Calculated properties

Formula & Space group & Method & Result \\
\hline
C12H14FeN2O2S2 & P-1 & r2SCAN+rVV10 shifted to the HSE06 gap & refractive index in the long-wavelength limit 1.87; clamped-ion dielectric permittivity ε(∞) 3.48; refractive index n (λ = 589 nm) 1.92; long-wavelength refractive-index anisotropy 0.114; Δn(589 nm) 0.104; Abbe number (ν_d) 21 \\
Rb2AgBiF6 & P21/c & r2SCAN shifted to the HSE06 gap & refractive index in the long-wavelength limit 1.60; clamped-ion dielectric permittivity ε(∞) 2.57; refractive index n (λ = 589 nm) 1.63; long-wavelength refractive-index anisotropy 0.002; Δn(589 nm) 0.002; Abbe number (ν_d) 35 \\
NiFe2V3(PO4)6 & P1 & r2SCAN+U shifted to the HSE06 gap & refractive index in the long-wavelength limit 1.98; clamped-ion dielectric permittivity ε(∞) 3.91; refractive index n (λ = 589 nm) 2.11; long-wavelength refractive-index anisotropy 0.031; Δn(589 nm) 0.063; threshold energy for direct absorption of 1 per micrometer 1.36 eV \\
Pb2CeF8 & C2/m & r2SCAN+rVV10 shifted to the HSE06 gap & refractive index in the long-wavelength limit 1.88; clamped-ion dielectric permittivity ε(∞) 3.54; refractive index n (λ = 589 nm) 1.97; long-wavelength refractive-index anisotropy 0.057; Δn(589 nm) 0.095; threshold energy for direct absorption of 1 per micrometer 2.84 eV \\